- Bi$_2$Se$_2$Te, isolated sheet: rSCAN (remark: doubtful) conduction band minimum below the vacuum level 5.08 eV
- ZrNb$_2$MoN$_4$ (space group P3m1): r2SCAN density 8.110 g/cm^3, avg. NN distance r$_{NN}$ 2.217 Å, lattice parameter a 2.949 Å, c lattice constant 11.66 Å, mean Nb-site bond distance (CN = 6) 2.227 Å
- NaCl-type LiH, +3.6% shear strain between [110] and [001]: PBEsol ε(0) 14.0; vs experiment: unstrained LiH (Fm-3m): static permittivity = 12.9 (table mostly at 300 K)
- Na2SeO3 (space group P321), +1.5% biaxial strain in the (0001) plane: PBEsol lattice parameter a 5.676 Å, c lattice constant 6.274 Å, density 3.282 g/cm^3, avg. NN distance r$_{NN}$ 1.960 Å, minimum first-shell coordination distance d$_{min}$ of Na 2.392 Å, maximum distance from Na to its first-shell neighbors 2.509 Å; vs experiment: unstrained Na2SeO3 (monoclinic, P21/c): density = 3.4 g/cm³